First-principles data

Task: estimate the PBE result for TiO2-II in Pbcn, no. 60 (uniaxial [010] strain of -2%).
Answer: longest distance from Ti to its first shell of neighbours 2.100 Å and mean transverse strain 0.589 %

Q: What does PBE give for Ti2PbSrO6 in Pmm2, no. 25?
A: The longest distance from Ti to its first shell of neighbours is 2.031 Å.